{"formula": "low-density non-crystalline InGaZnO₄ (mass density 5.24 g/cm³)", "case": "O atom (bonded to 1 In, 1 Ga and 1 Zn; 3.85 Å from the defect) at interstitial H (charge +1; as a hydroxyl; nearest metals Ga at 2.5 Å, Zn at 2.7 Å, In at 2.9 Å, Ga at 3.0 Å and In at 3.0 Å)", "xc": "HSE06 on r2SCAN geometries", "remark": "such values missed their lab check; a learned potential made the glass", "¹⁷O quadrupolar coupling constant C_Q [MHz]": 4.90}